Within HSE, TlIF4 in I4/mcm is found to have an average volume per atom of 22.2 Å^3/atom.

LiAlSnSe4 in I-4 was studied in at 0 K, r²SCAN, where its largest component of the clamped Pockels tensor equals 5.96 pm/V, its largest n³r at constant strain equals 78.7 pm/V and its maximum clamped n³r/ε (ε along the applied field) equals 9.66 pm/V.

Within r²SCAN+rVV10, CsZnSb in P63/mmc is found to have a density of 4.97 g/cm^3, an energy relative to the most stable decomposition products of -80 meV per atom and a cohesive energy (E_coh) of 2.26 eV/atom.

intermetallic K2AuBi in P63/mmc was studied in r²SCAN+rVV10, where its magnetization M equals 0.00 μ_B/atom.

Within r²SCAN, the actinium aluminum oxide Ac3AlO6 in Cmc21 is found to have a density of 7.81 g/cm^3, an energy relative to the most stable decomposition products of 25 meV per atom and a cohesive energy (E_coh) of 6.69 eV/atom.

Within r²SCAN, K4Al3Si3O12Cl sodalite is found to have a high-frequency dielectric constant of 2.20, a lowest zone-center optical phonon frequency of 55 cm⁻¹, a highest zone-centre vibrational frequency including the LO shift of 1113 cm⁻¹ and an average frequency ω_avg of the polar lattice vibrations of 215 cm⁻¹.

KNbWO6 in R3m was studied in r²SCAN, static, by perturbation theory, where its static powder d_eff equals 22.38 pm/V and its static SHG d_max (parallel polarizations) equals 29.34 pm/V.

intermetallic ThCd2 in P6/mmm was studied in anisotropic Eliashberg theory in PBEsol, where its T_c obtained by solving the anisotropic Eliashberg equations equals 1.3 K.